DFT results

When the (21-30) facet of wurtzite BeO (top layer BeO, then BeO, from the bulk band edges) is calculated with HSE06, the valence band maximum below the vacuum level is 8.40 eV.